DFT results

ordered KIrTe₀.₅Se₁.₅ (Cm) was studied in r²SCAN, where its average distance d_avg from Te to the 3 nearest atoms equals 2.636 Å and its average distance d_avg from Se to the 3 nearest atoms equals 2.564 Å.